Relaxed structures from a DFT study of the aqueous oxidation of the Ge-Ge bond of GeH2(OH)-GeH3 (a cluster model of germanium) by H2O2 with HCl; 3 further explicit waters, its parts already together, multistep oxidation

They can include metastable forms and fragments. Learned potentials proposed many of the starting structures.

The reactants' complex (1 Cl, 2 Ge, 15 H and 6 O atoms, singlet), relaxed in B3LYP-D4 in a continuum of water:
24
pbc="F F F"
O 0.664 0.922 1.273
Ge -0.689 1.779 2.205
Ge -2.829 1.096 1.262
O -0.64 -1.593 -1.57
O -1.432 -0.435 -1.892
Cl 2.094 -1.067 -2.906
O 2.823 -2.094 -0.044
O 0.628 1.307 -1.413
O 0.47 -1.521 0.83
H 0.699 1.208 0.325
H -0.441 1.289 3.641
H -0.38 3.283 2.073
H -3.97 1.586 2.176
H -3.01 1.704 -0.14
H -2.88 -0.439 1.167
H 0.176 -1.507 -2.141
H -0.838 0.32 -1.638
H -0.054 -1.552 -0.03
H 3.039 -3.04 -0.07
H 2.702 -1.827 -0.989
H 1.253 0.719 -1.898
H 0.537 -0.493 1.086
H 1.416 -1.808 0.559
H 0.659 2.163 -1.868

The products' complex (1 Cl, 2 Ge, 15 H and 6 O atoms, singlet), relaxed in B3LYP-D4 in a continuum of water:
24
pbc="F F F"
O 0.14 0.853 1.785
Ge 1.004 2.2 0.932
Ge 2.613 0.75 -1.497
O 1.204 1.665 -0.778
O -2.948 -2.105 0.373
Cl -2.895 0.955 0.991
O -0.719 -1.864 -0.918
O 1.015 -1.559 0.94
O -1.131 0.545 -1.604
H -0.83 0.865 1.588
H 2.374 2.294 1.603
H 0.103 3.435 0.896
H 2.006 -0.508 -2.132
H 3.23 1.69 -2.545
H 3.585 0.43 -0.351
H -3.02 -1.162 0.667
H -2.885 -2.624 1.191
H -0.289 1.014 -1.365
H -1.754 0.782 -0.878
H -1.588 -2.066 -0.42
H 0.717 -0.692 1.327
H 0.915 -2.213 1.649
H -0.852 -0.89 -1.268
H 0.005 -1.797 -0.187

An intermediate (1 Cl, 2 Ge, 15 H and 6 O atoms, singlet), relaxed in B3LYP-D4 in a continuum of water:
24
pbc="F F F"
O -0.616 -2.044 -0.38
Ge -1.149 0.191 -1.354
Ge -2.462 0.625 0.647
O 2.365 -1.443 1.242
O 1.002 -1.213 1.657
Cl -1.44 2.269 -2.413
O 0.903 1.439 1.788
O 1.976 -2.363 -1.305
O 0.962 3.162 -0.359
H -1.369 -2.603 -0.134
H -1.741 -0.685 -2.463
H 0.378 0.229 -1.304
H -2.081 -0.343 1.78
H -3.952 0.448 0.295
H -2.216 2.077 1.092
H 2.26 -1.763 0.304
H -0.139 -1.828 0.46
H 0.938 -0.211 1.653
H 0.902 2.013 0.983
H 0.118 1.71 2.289
H 2.299 -3.272 -1.4
H 1.003 -2.446 -1.205
H 0.265 2.988 -1.022
H 1.793 3.063 -0.849

The reactants' complex (1 Cl, 2 Ge, 15 H and 6 O atoms, singlet), relaxed in B3LYP-D4 in a continuum of water:
24
pbc="F F F"
O 1.055 0.366 0.244
Ge 1.657 0.933 1.966
Ge -0.152 0.331 3.479
O 0.662 0.652 -3.071
O 1.972 0.422 -2.519
Cl -0.743 -2.072 -2.86
O -0.84 1.575 -0.861
O -2.675 -0.422 -0.983
O 0.491 -2.106 0
H -3.507 -0.215 -1.436
H 2.968 0.146 2.087
H 1.893 2.425 1.699
H -0.392 -1.184 3.366
H -1.416 1.1 3.059
H 0.242 0.701 4.919
H 0.244 -0.255 -3.058
H 1.819 0.477 -1.55
H 0.085 -2.18 -0.901
H -0.436 1.491 -1.752
H 0.225 0.893 -0.137
H -2.176 -0.99 -1.616
H -0.208 -2.37 0.619
H 0.82 -0.639 0.181
H -1.588 0.921 -0.877

The products' complex (1 Cl, 2 Ge, 15 H and 6 O atoms, singlet), relaxed in B3LYP-D4 in a continuum of water:
24
pbc="F F F"
O 0.306 2.263 -0.601
Ge 1.843 1.437 -1.075
Ge 0.924 -1.605 -1.817
O 1.066 -0.686 1.779
O 1.594 -0.321 -0.686
Cl 0.001 2.037 2.524
O -2.447 0.282 1.362
O -2.009 0.944 -1.288
O -1.1 -1.989 1.82
H 0.202 2.289 0.381
H 2.985 1.902 -0.173
H 1.955 1.599 -2.588
H 0.11 -2.528 -0.904
H 2.14 -2.301 -2.444
H 0.063 -0.871 -2.856
H 0.209 -1.285 1.801
H 1.316 -0.568 0.781
H 0.764 0.225 2.092
H -1.793 0.882 1.781
H -2.357 0.475 0.396
H -1.752 0.186 -1.835
H -1.163 1.426 -1.115
H -1.156 -2.577 1.05
H -1.701 -1.216 1.615

An intermediate (1 Cl, 2 Ge, 15 H and 6 O atoms, singlet), relaxed in B3LYP-D4 in a continuum of water:
24
pbc="F F F"
O 0.61 1.893 -1.888
Ge 0.073 1.147 0.01
Ge 1.461 2.603 1.376
O -2.012 -0.494 1.677
O -0.704 0.078 1.843
Cl -2.117 -1.758 -1.155
O -0.712 0.124 -3.322
O 0.424 -3.245 -0.072
O 0.804 -1.951 2.274
H 0.114 1.304 -2.541
H 0.609 -0.208 -0.442
H -1.401 1.465 -0.235
H 2.275 1.732 2.348
H 0.56 3.566 2.166
H 2.407 3.395 0.458
H -1.999 -0.893 0.76
H -0.356 -2.791 -0.473
H 0.321 2.806 -2.057
H -1.423 0.474 -3.882
H -1.168 -0.448 -2.659
H 0.695 -2.478 1.436
H 1.156 -3.064 -0.682
H 0.491 -2.528 2.988
H -0.109 -0.728 2.071

An intermediate (1 Cl, 2 Ge, 15 H and 6 O atoms, singlet), relaxed in B3LYP-D4 in a continuum of water:
24
pbc="F F F"
O -2.476 0.699 -2.359
Ge -1.438 1.029 -0.133
Ge 0.715 1.001 -1.279
O -0.027 2.152 2.035
O -0.862 1.007 1.739
Cl -1.415 -2.178 -2.628
O 3.045 -0.131 1.539
O -0.021 -2.701 0.115
O 0.646 -1.02 1.944
H -2.069 1.253 -3.044
H -2.237 2.338 -0.129
H -2.242 -0.257 0.078
H 0.547 1.527 -2.716
H 1.707 1.911 -0.525
H 1.29 -0.422 -1.316
H 3.021 0.53 0.826
H -0.623 2.699 2.578
H -2.171 -0.224 -2.56
H 1.596 -0.702 1.76
H 3.661 -0.813 1.224
H -0.468 -2.452 -0.736
H -0.569 -3.407 0.492
H 0.363 -1.654 1.188
H 0.029 -0.186 1.906

An intermediate (1 Cl, 2 Ge, 15 H and 6 O atoms, singlet), relaxed in B3LYP-D4 in a continuum of water:
24
pbc="F F F"
O 1.769 1.652 -1.408
Ge 0.613 0.775 0.59
Ge 1.885 2.455 1.804
O -1.29 -0.936 1.961
O -0.337 0.136 2.186
Cl -1.437 -1.997 -1.974
O 0.699 -0.041 -3.246
O -0.227 -2.834 0.76
O -2.921 -0.327 0.187
H 2.72 1.468 -1.37
H 1.291 -0.53 0.161
H -0.587 1.19 -0.265
H 3.364 2.352 1.391
H 1.756 2.231 3.322
H 1.347 3.851 1.443
H -2.022 -0.618 1.245
H -0.788 -1.77 1.509
H 1.415 1.057 -2.12
H 0.235 0.413 -3.966
H 0.019 -0.627 -2.837
H -0.613 -3.687 1.019
H -0.556 -2.662 -0.162
H -3.794 -0.718 0.353
H -2.542 -0.831 -0.582
